Simulation summary

r²SCAN+rVV10 run on ZnPS3/PbI2 bilayer finished: interfacial dipole = 0.002 eV
r²SCAN+rVV10 run on BiOBr/Bi2Te3 bilayer finished: interfacial dipole = -0.043 eV
r²SCAN+rVV10 run on I-42d ZnSiAs2 (101)/I-42d AgGaS2 (101) interface finished: interfacial dipole = -0.31 eV
r²SCAN+rVV10 run on R-3m Ge4As2Te7(0001) on Cmcm BaPdS2(110) finished: interfacial dipole = 1.02 eV
r²SCAN+rVV10 run on Fm-3m Rh (100)/Ia-3 In2O3 (100) interface finished: interfacial dipole = -0.50 eV
r²SCAN+rVV10 run on I41md NbP(001) on P21/m Zn3Mo2O9(001) finished: interfacial dipole = 0.11 eV
r²SCAN+rVV10 run on PtTeSe/Cu2WS4 bilayer finished: interfacial dipole = 0.084 eV
r²SCAN+rVV10 run on GeH/BiTeBr bilayer (remark: unreliable, as it has next to no gap) finished: interfacial dipole = 0.012 eV
r²SCAN+rVV10 run on F-43m AlP (111)A/F-43m GaAs (111)B interface, coincidence cell 3 finished: interfacial dipole = -0.52 eV
r²SCAN+rVV10 run on Amm2 BaTiO3 (100)/Fm-3m MgSe (100) interface finished: interfacial dipole = 0.21 eV
r²SCAN+rVV10 run on P42/mnm TiO2 (101)/P42/m La2Pd2O5 (110) interface finished: interfacial dipole = 1.63 eV
r²SCAN+rVV10 run on Cmcm ZrSi2 (010)/P4/nmm WO3 (001) interface finished: interfacial dipole = -1.85 eV
r²SCAN+rVV10 run on Imma Zn2SnO4(101) [spinel (111)] on P-3m1 CaMg2N2(0001) finished: interfacial dipole = 0.88 eV
r²SCAN+rVV10 run on P41212 TeO2 (101)/P3121 GaAsO4 (0001) interface finished: interfacial dipole = -1.30 eV
r²SCAN+rVV10 run on I4/mmm TiAl3 (112)/P41212 SiO2 (101) interface finished: interfacial dipole = 0.56 eV
r²SCAN+rVV10 run on Bi2Te2S/WSe2 bilayer finished: interfacial dipole = 0.036 eV
r²SCAN+rVV10 run on Pnma Ca2Ge (100)/P213 RuSi (100) interface finished: interfacial dipole = -2.44 eV
r²SCAN+rVV10 run on SiH/antimonene bilayer finished: interfacial dipole = -0.074 eV
r²SCAN+rVV10 run on I-42m Cu2HgGeS4(001) on P-3m1 BaMg2As2(0001) finished: interfacial dipole = 0.65 eV
r²SCAN+rVV10 run on F-43m GaSb (110)/Pnma LaYO3 (001) interface finished: interfacial dipole = 1.32 eV
r²SCAN+rVV10 run on Pnma Ni2Si(100) on I-42d SiO2(110) finished: interfacial dipole = -0.78 eV
r²SCAN+rVV10 run on P-4m2 Si3Ge(112) [diamond structure (110)] on F-43m NbRuSb(110) finished: interfacial dipole = 1.01 eV
r²SCAN+rVV10 run on P42/mnm TaO2 (100)/R-3c Al6Ge5 (10-11) interface finished: interfacial dipole = 0.11 eV
r²SCAN+rVV10 run on I4/mmm Ca4P2O (001)/R3m Ga3PO7 (11-20) interface finished: interfacial dipole = -0.41 eV
r²SCAN+rVV10 run on I-42d MgGeP2(100) on P63/mmc MgMoN2(10-10) finished: interfacial dipole = 1.36 eV
r²SCAN+rVV10 run on Fm-3m YSb(100) on I-42d SiO2(001) finished: interfacial dipole = -0.98 eV
r²SCAN+rVV10 run on F-43m SiGe (110)/P-3m1 Ag2BaS2 (0001) interface finished: interfacial dipole = 0.56 eV
r²SCAN+rVV10 run on I-4 Cu2ZnGeTe4 (001)/I4/mmm Sr3Ti2O7 (001) interface finished: interfacial dipole = 1.99 eV
r²SCAN+rVV10 run on I41md NbP (001)/P63/mmc BaNiO3 (11-20) interface finished: interfacial dipole = 0.28 eV
r²SCAN+rVV10 run on I41md TaP (001)/Fd-3m Ge (111) interface finished: interfacial dipole = -0.29 eV
r²SCAN+rVV10 run on P63/mmc Os (0001)/R-3m LaSb5O12 (10-14) interface finished: interfacial dipole = -0.28 eV
r²SCAN+rVV10 run on I-42d ZnGeAs2 (110)/F-43m SiGe (110) interface finished: interfacial dipole = -0.13 eV